LAK on r2SCAN geometries run on amorphous In-Ga-Zn-O (In:Ga:Zn = 3:1:1), In atom (bonded to 5 O and 1 H; to 6 O without the defect; 1.91 Å from the defect) at an O vacancy holding one H (charge +1; as H on metal; the missing O was bonded to 2 In and 1 Ga; nearest metals Ga at 1.6 Å, In at 2.2 Å, In at 2.6 Å, In at 3.2 Å and In at 3.6 Å) (remark: such values missed their lab check, which had only other elements; a learned potential made the glass) finished: quadrupole coupling C_Q of ¹¹⁵In = -86 MHz
HSE06 on r2SCAN geometries run on amorphous InGaZnO4 (cooled at 270 K/ps), In atom (bonded to 5 O at 2.08 to 2.38 Å), defect-free, quenched sample 7 (remark: such values missed their lab check, which had only other elements; a learned potential made the glass) finished: quadrupole coupling C_Q of ¹¹⁵In = 235 MHz
r²SCAN run on amorphous In-Zn mixed oxide with a molar In-to-Zn ratio of 2:1, In atom (bonded to 6 O; 3.40 Å from the defect) at an O vacancy (charge +2; the missing O was bonded to 3 In; nearest metals In at 2.1 Å, In at 2.6 Å, In at 3.4 Å, In at 3.5 Å and In at 3.5 Å) (remark: such values missed their lab check, which had only other elements; a learned potential made the glass) finished: quadrupole coupling C_Q of ¹¹⁵In = -265 MHz, field-gradient asymmetry η = 0.27
r²SCAN run on amorphous In-Zn mixed oxide with a molar In-to-Zn ratio of 1:1, In atom (with a share of the trapped electrons; neighbours O at 2.10, 2.13, 2.19 and 2.21 Å; nearest metal Zn at 2.91 Å; 2.13 Å from the defect) at an O vacancy holding one H (charge -1; as H on metal; the missing O was bonded to 4 In; nearest metals In at 1.9 Å, In at 2.1 Å, In at 2.3 Å, In at 2.6 Å and Zn at 3.1 Å) (remark: such values missed their lab check, which had only other elements; a learned potential made the glass; it may ionize in a larger cell; metals trap two of the electrons, and in HSE06 such forms are almost never as stable as charge +1) finished: quadrupole coupling C_Q of ¹¹⁵In = -62 MHz, field-gradient asymmetry η = 0.35
r²SCAN run on amorphous In-Ga-Zn oxide (In:Ga:Zn = 1:3:2), In atom (bonded to 6 O; 3.90 Å from the defect) at interstitial H (charge +1; as a hydroxyl; nearest metals Ga at 2.4 Å, Ga at 2.5 Å, Ga at 2.5 Å, Ga at 2.7 Å and In at 3.2 Å) (remark: such values missed their lab check, which had only other elements; a learned potential made the glass) finished: quadrupole coupling C_Q of ¹¹⁵In = -259 MHz, field-gradient asymmetry η = 0.73
r²SCAN run on amorphous In-Ga-Zn-O (In:Ga:Zn = 2:1:1), In atom (bonded to 5 O; 3.04 Å from the defect) at an O vacancy holding one H (charge -1; as H on metal; the missing O was bonded to 1 In and 2 Ga; nearest metals Ga at 1.8 Å, In at 2.1 Å, Ga at 2.7 Å, In at 3.2 Å and Zn at 3.3 Å) (remark: such values missed their lab check, which had only other elements; a learned potential made the glass; it may ionize in a larger cell; metals trap two of the electrons, and in HSE06 such forms are almost never as stable as charge +1; includes a lasting rearrangement of the glass) finished: quadrupole coupling C_Q of ¹¹⁵In = 231 MHz, field-gradient asymmetry η = 0.55
r²SCAN run on amorphous In-Ga-Zn oxide (In:Ga:Zn = 4:1:1), In atom (with a share of the trapped electrons; neighbours O at 2.06, 2.20, 2.25 and 2.38 Å; nearest metal In at 2.92 Å; 1.62 Å from the defect) at an O vacancy holding one H (charge -1; as H on metal; the missing O was bonded to 3 In and 1 Ga; nearest metals In at 1.6 Å, In at 1.7 Å, In at 2.5 Å, In at 3.3 Å and In at 3.4 Å) (remark: such values missed their lab check, which had only other elements; a learned potential made the glass; it may ionize in a larger cell; metals trap two of the electrons, and in HSE06 such forms are almost never as stable as charge +1) finished: quadrupole coupling C_Q of ¹¹⁵In = -265 MHz, field-gradient asymmetry η = 0.35
LAK on r2SCAN geometries run on amorphous In-Ga mixed oxide with a molar In-to-Ga ratio of 3:1, In atom (bonded to 5 O at 2.02 to 2.34 Å), quenched structure 1, no defects (remark: such values missed their lab check, which had only other elements; a learned potential made the glass) finished: quadrupole coupling C_Q of ¹¹⁵In = -169 MHz